one He atom on free-standing graphene with a trivacancy by transition-state theory on rev-vdW-DF2 on r²SCAN+rVV10 geometries (remark: not checked against measurements; assumes that the spin changes freely; rough, by a factor of ten or more; no tunnelling) -> log10 of the permeation rate per pore in s⁻¹ from the gas at 1 bar and 25 °C -19.2, log10 of the permeation rate per pore in s⁻¹ from the gas at 1 bar and 400 °C -4.7
one Si atom on free-standing pristine monolayer 1H-WS2 by transition-state theory on RPBE-D3(0) on r²SCAN+rVV10 geometries (remark: not checked against measurements; bonds of the sheet break open; the atom probably desorbs more easily than it passes; assumes that the spin changes freely; rough, by a factor of ten or more; no tunnelling) -> decimal logarithm of the 25 °C crossing rate in s⁻¹ over the through-sheet barrier from the as-landed state -48.5, decimal logarithm of the 400 °C crossing rate in s⁻¹ over the through-sheet barrier from the as-landed state -15.2